Calculated properties

elementary step OBO* + * → BO* + O* on Ru(10-15) by harmonic transition-state theory on optB88-vdW//rev-vdW-DF2 (remark: the same calculation in rev-vdW-DF2 missed its lab check on barriers) => log₁₀ of the forward rate constant k<sub>f</sub> (s⁻¹) at 200 °C 1.2, log₁₀ of the forward rate constant k<sub>f</sub> (s⁻¹) at 300 °C 3.3, log₁₀ of the forward rate constant k<sub>f</sub> (s⁻¹) at 400 °C 4.7, log10 of the backward rate constant in site⁻¹ s⁻¹ at 300 °C and unit coverages 1.6
the reaction SiCl3F* → SiCl2F* + Cl* on Si-terminated PtSi(011) (axes b < a < c) by r2SCAN+rVV10//rev-vdW-DF2 (remark: not checked against measurements) => ΔE of reaction with adsorbates at infinite separation -1.62 eV
CH/Mo(321) adsorption system by r2SCAN+rVV10//rev-vdW-DF2 (remark: the same calculation in rev-vdW-DF2 missed its lab check) => ΔE<sub>f</sub> [CH<sub>4</sub>(g)/H<sub>2</sub>(g) reference] 0.45 eV
SiO<sub>2</sub> on a 4H-SiC(11-20) substrate, O atom (bonded to 2 Si at 1.62 to 1.64 Å with an angle of 132°; 4.3 Å from the defect's centre; 5.4 Å into the amorphous SiO2 from the interface) at an O vacancy (charge +2; 4.0 Å into the amorphous SiO2 from the interface) in a stack by PBEsol ΔSCF on HSE06 geometries (remark: atoms' shifts narrowly missed their lab check; one small model of the interface; not converged with the cell's size) => core-level shift (CLS) of O 1s from its mean binding energy inside the pristine (defect-free) amorphous SiO<sub>2</sub> 0.93 eV, initial-state (IS) core-level shift ΔE<sub>IS</sub> of O 1s, with the mean binding energy inside the defect-free amorphous SiO<sub>2</sub> taken as zero 1.03 eV
ZnInGaO4 in R3m, Nb on Zn's site, ordered model, charge +3 by PBEsol (partly with r2SCAN force constants) + T-matrix (remark: not checked against measurements; the defect's scattering is probably a little low; a weak resonance can come from the cell's size; the real, disordered material conducts heat much less well) => resonance frequency for phonon scattering 1.9 THz
α-cristobalite SiO2(101) with 4.9 single silanols per nm², O atom (in C6H20GeHfN3O3; bonded to H and Ge; donating an H bond to N; one of 2 alike) of the adsorbed product of the step Ge-O-H* + Hf(NMe2)4 → Ge-O-Hf(NMe2)3* + HNMe2 (earlier: GeCl4 binds at O-H and loses Cl as HCl, then H2O replaces the grafted group's Cl with OH, releasing HCl (three times)), coverage 0.61 per nm² by r2SCAN on r2SCAN+rVV10 geometries (remark: the product may have lower forms) => ground-state q<sub>Bader</sub>(O) -1.26 e, Bader charge on core-ionised O, counting the hole's positive charge -0.76 e, adsorbate Bader electron gain in the core-hole state (overstates charge transfer) 0.14, range (max − min) of O 1s shifts over like atoms in the initial-state approximation 0.32 eV
amorphous oxide with a metal composition of In:Ga:Zn = 1:3:2, O atom (bonded to 2 Ga and 1 Zn; 2.76 Å from the defect) at an O vacancy (charge +2; the missing O was bonded to 1 In and 2 Ga; nearest metals Ga at 2.3 Å, In at 2.3 Å, Ga at 2.8 Å, Ga at 3.2 Å and Ga at 3.2 Å) by DFT-r2SCAN (remark: such values missed their lab check; a learned potential made the glass) => ¹⁷O quadrupole coupling constant (C_Q) 6.00 MHz, asymmetry η<sub>Q</sub> of the quadrupole coupling tensor 0.22
gaseous trimethyl(pyrrolidino)silane (SiMe3(NC4H8)), N atom (bonded to 2 C and Si), in the isolated-molecule limit by HSE06 ΔSCF on r2SCAN+rVV10 geometries => vacuum-referenced N 1s core-level binding energy calibrated against one experimental peak 403.36 eV, nitrogen 1s core-electron binding energy shift (ΔCEBE) from N bonded to 3 H in gaseous NH<sub>3</sub> -2.16 eV
3C-silicon carbide, substitutional Cl on the C site, q = +1, defect density 1×10²⁰ cm⁻³, RTA at 300 K, without phonon-carrier scattering by PBEsol (partly with r2SCAN force constants) + T-matrix and Boltzmann transport (remark: the same calculation in r2SCAN missed its lab check on dopants that give free carriers; the defect's scattering is probably a little low; may not be converged in the phonon mesh; from a small supercell, whose images affect the defect strongly) => frequency below which phonons contribute 50% of κ<sub>L</sub> 2.6 THz, phonon mean free path (MFP) at which cumulative κ reaches 50% of the total 1300 nm
Si in place of one Ir atom in the top plane of the Ir(111) surface by RPBE on rescaled rev-vdW-DF2 geometries (remark: the same calculation in rev-vdW-DF2 missed its lab check on pure metals) => formation energy of substitutional Si on the Ir site (referenced to the elemental solids) -0.97 eV, ΔE<sub>seg</sub> (this site minus the equivalent site at 4.4 Å depth) -0.73 eV
the reaction TiBr4* + SiCl3* → TiBr3* + SiBrCl3* on Si/Ti-terminated C54-TiSi2(131) (axes a < b < c) by optB88-vdW//rev-vdW-DF2 (remark: the same calculation in rev-vdW-DF2 missed its lab check; close to its periodic image, so may depend on the cell's size; further bonds break past the saddle; the top lies below the separated reactants or products) => barrier height from the separately adsorbed reactants 1.31 eV
O<sub>2</sub>* ⟶ 2 O* on NbSi<sub>2</sub>(10-12) with Si termination by RPBE//rev-vdW-DF2 (remark: not checked against measurements; the surface itself rearranges) => ΔE of reaction with adsorbates at infinite separation -4.72 eV
silicon (Si) in Fd-3m, no. 227, Si primary knock-on atom (PKA), struck atom bonded to 4 Si, 144 atoms per cell, 0 K, momentum transfer along [-1 -0.32 -0.49], 54° off the direction to a bonded atom, Si lying 4.5 Å downrange at a lateral offset of 0.6 Å by r2SCAN molecular dynamics => maximum PKA displacement at a recoil energy of 17.2 eV 4.97 Å
NiSi2 in Fm-3m, off-center H on Si's site by LAK + defect scattering theory (remark: not checked against measurements; the real crystal may never be dilute in its defects) => residual resistivity per atomic percent in the dilute limit 12.7 μΩ cm per at.%
single O atom on clean rutile-phase TiO<sub>2</sub>(110), adsorbate surface density 0.87 × 10¹⁸ m⁻² by rev-vdW-DF2//r2SCAN+rVV10 (remark: not checked against measurements; depends on the slab's thickness) => adsorption energy, negative when adsorption is favourable -2.28 eV, adsorption energy relative to ½ O<sub>2</sub> 0.80 eV
amorphous oxide with a metal composition of In:Ga:Zn = 2:1:1, O atom (bonded to 2 Ga and 2 Zn; 3.19 Å from the defect) at an O vacancy (charge 0; the missing O was bonded to 2 Ga and 1 Zn; nearest metals Ga at 1.4 Å, Ga at 1.5 Å, Zn at 2.1 Å, Ga at 2.8 Å and Ga at 3.7 Å) by DFT-r2SCAN (remark: such values missed their lab check; a learned potential made the glass) => ¹⁷O quadrupole coupling constant (C_Q) -3.34 MHz, asymmetry η<sub>Q</sub> of the quadrupole coupling tensor 0.56